DFT results

When cubic UCoBa₂O₆ (Fm3̄m, #225) is calculated with HSE, the largest spin moment on one atom is 2.641 μB.
We ran HSE on tetragonal MnCs₂Cl₅Br (I4mm, #107) (magnetic ordering: 120° spiral) and found that its largest spin moment on one atom is 3.302 μB and its energy relative to the parallel start is -3.318 meV per Mn atom.
We ran GGA-PBEsol on tetragonal CuCo₃Cr₂ (P4/mmm, #123) (remark: doubtful) and found that its largest spin moment on one atom is 0.329 μB.
When monoclinic MnBaSb₂O₈ (C2/m, #12) (parallel spin configuration) is calculated with GGA-PBEsol, the largest spin moment on one atom is 2.666 μB.
When triclinic Cu₃As₂O₈ (P1̄, #2) (-2.25% uniaxial deformation along [100], cell otherwise fixed) is calculated with r²SCAN (remark: not the ground state), the largest spin moment on one atom is 0.725 μB, the energy relative to the unstrained cell is 3.040 meV/atom and the uniaxial stress, positive in tension is -3.676 GPa.
We ran vdW-DF-cx on monoclinic SnCuGeO₅ (C2/c, #15) (cell parameters taken from CdSnGeO₅) and found that its largest spin moment on one atom is 0.559 μB.
When Sr2UMnO6 (Fm-3m) is calculated with HSE, the largest spin moment on one atom is 1.953 μB.
When monoclinic OsSc₂LiO₆ (P2₁/c, #14) (+0.5% (001) biaxial strain) is calculated with r²SCAN, the largest spin moment on one atom is 2.117 μB, the energy relative to the unstrained cell is 0.385 meV/atom and the mean in-plane stress, positive in tension is 1.258 GPa.
We ran HSE12 on tetragonal FeCs₂BrF₆ (I4/mmm, #139) (under uniaxial strain of -2.4% in the [110] direction) and found that its largest spin moment on one atom is 4.361 μB.
We ran HSE on rhombohedral TiIn₂CoO₆ (R3, #146) (+0.75% (0001) biaxial strain) and found that its largest spin moment on one atom is 2.708 μB.
When CaTiCl5 (C2/c) is calculated with DFT-LDA, the largest spin moment on one atom is 0.877 μB.
When trigonal V₂ErTl₃O₈ (P3̄m1, #164) is calculated with PBEsol0, the largest spin moment on one atom is 2.968 μB.